Mo2S2SeTe in R3m, neutral Mo-on-S antisite (site 2 of 2), 24-atom cell by HSE06 -> calculated max. energy gap near E_F 0.599 eV, calculated HOMO-LUMO gap 0.000 eV
GaAl2P3 in Pm, monoclinic by PBEsol -> calculated max. energy gap near E_F 1.446 eV, calculated HOMO-LUMO gap 1.446 eV
Sc3RuGa2Al3 (10-10) surface in P-62m, hexagonal, 22.9-Å-thick slab by HSEsol -> calculated band gap E_g 0.00 eV
CuGa2AsSe2 (010) surface in Cmc21, orthorhombic, 3.4-Å-thick slab by vdW-DF -> electron affinity (EA) 3.48 eV
HgZn7S8 in Cm, monoclinic, neutral S-site vacancy (site 1 of 8), 32-atom cell, chemical potentials of the pure elements by r²SCAN+D3(BJ)-ATM+SOC (remark: doubtful: it includes the strain energy of another functional's geometry) -> E_f 4.41 eV
GeAs2Te4 in R-3m, Rh substituting for Te (3-fold site), 1 in 16 by r²SCAN+rVV10 (remark: doubtful) -> substitution energy E_sub -0.18 eV
Sc2Pd8Te in P4/mmm, tetragonal by HISS -> density of states within about 0.4 eV of the Fermi energy 0.213 states/eV per atom
La2Ag2SiSn in P3m1, trigonal by PET-OMAD-S (machine-learned potential) -> mean atomic volume 23.8 Å³/atom
InSb3S2Te4 in P1, triclinic, nanosheet, number of layers: 2 by HISS -> m_e* 0.36 mₑ
Ga4Al4As5Sb3 in P3m1, Sn substituting for Ga (site 2 of 4), 1 in 12 by PBEsol -> substitution energy E_sub 0.90 eV
NpSi3 in P4/mmm, tetragonal, neutral Si-site vacancy (site 2 of 2), Np-rich case, periodic cell with 32 atoms by MS-B86bl (remark: doubtful: it includes the strain energy of another functional's geometry) -> E_f 1.57 eV
Ga2SeS in R3m, rhombohedral, nanosheet, number of layers: 3 by r²SCAN+D3(BJ) -> average distance from each atom to its closest neighbor 2.393 Å, z_max − z_min of the atomic positions 20.46 Å, mean interlayer distance 7.897 Å
SrScIn (100) surface in P4/nmm, tetragonal, 12.3-Å-thick slab by HSE06 -> calculated direct gap E_g,dir 0.391 eV
RuPb8 in P-62m, hexagonal by LDA -> calculated band gap E_g 0.00 eV
Ru2CoNi2Al5 in P4mm, tetragonal by PBEsol -> density of states within about 0.2 eV of the Fermi energy 0.398 states/eV per atom, G_H 110.3 GPa, Young's modulus E in the Hill approximation 277.6 GPa, elastic stiffness constant C11 297.3 GPa, elastic stiffness constant C12 141.2 GPa, elastic stiffness constant C13 127.2 GPa
Co3PtNi2 (100) surface in C2/m, monoclinic, 11.4-Å-thick slab by PBEsol -> magnetization M 1.17 Bohr magnetons per atom
SrAg3Ga in I4mm, neutral Ga interstitial, 25-atom cell, from the pure elements by PET-OMat-S (machine-learned potential) -> E_f 0.66 eV
YRuGa5 in P4/mmm, tetragonal, neutral He interstitial, 28-site supercell by HSE06 -> density of states within about 0.4 eV of the Fermi energy 0.274 states/eV per atom
Hf4SnC2Se in P-6m2, S substituting for Se, 1 in 4 by PBEsol -> density of states within about 0.4 eV of the Fermi energy 0.287 states/eV per atom
Hf3InN in Cmcm, orthorhombic, Pb on the In site, 1 in every 6 substituted by r2SCAN -> cell parameter a 3.335 Å, b-axis lattice constant 11.79 Å, c-axis lattice parameter 9.031 Å, average bond length at the dopant site (11 nearest neighbors) 3.107 Å, ΔV/V (per-atom volumes) 0.328 %
Na2HgF4 in C2/m by PBEsol (remark: doubtful) -> harmonic average of the effective mass of holes over crystal directions 2.769 mₑ
In2Sn7 (0001) surface in P-31m, trigonal, 8.6-Å-thick slab by HSE06 -> E_vac − E_F 3.76 eV
Ni2MnIn in Fm-3m, neutral Mn vacancy, 32-atom cell by PBEsol -> average outward displacement of the defect's nearest neighbors 0.043 Å, maximum change in position of a host atom 0.049 Å
ScZrNi4Al2 in P-6m2, hexagonal by HSE06 (remark: doubtful: it includes the strain energy of another functional's geometry) -> ΔH_f -0.65 eV/atom
Ag4CuIn in P3m1, trigonal by LDA -> density of states within about 0.4 eV of the Fermi energy 0.275 states/eV per atom
Rb3TaS2Se2 in Fmm2, orthorhombic by DSH -> calculated max. energy gap near E_F 4.495 eV, calculated HOMO-LUMO gap 4.495 eV
InAl3P4 (010) surface in Cm, monoclinic, 9.8-Å-thick slab by mBEEF -> electron affinity (EA) 3.87 eV
Mg2Ir3Zn6 (001) surface in C2/m, monoclinic, 9.5-Å-thick slab by HSE06 (remark: doubtful: it includes the strain energy of another functional's geometry) -> surface energy γ 1.38 J/m²
MoMn2Al in Fm-3m, (110) surface, 4.1 Å film by r2SCAN (remark: doubtful) -> density of states within about 0.2 eV of the Fermi energy 0.862 states/eV per atom, spin polarization P close to the Fermi level -6.68 %, largest atomic spin magnetic moment 3.705 μ_B
InGaAsSb in P-4m2, tetragonal, Sn on the As site (next to 4 Ga), 1 in every 8 substituted by PBEsol -> substitution energy E_sub 0.70 eV
Sc5Pd4Au in P4/mmm, tetragonal by PET-OMat-S (machine-learned potential) -> elastic stiffness constant C44 44.82 GPa, Poisson's ratio (Hill) 0.360, polycrystalline longitudinal sound velocity 4.494 km/s, polycrystalline shear wave velocity 2.101 km/s, Debye temperature Θ_D from the average sound velocity 266.0 K
FrPbCO3F in P-6m2, (11-20) surface, 13.5 Å film by r2SCAN (remark: doubtful: the cells may differ in a second way, such as a distortion that only some of them made, so their differences needn't come from the stated change) -> surface energy γ 0.22 J/m²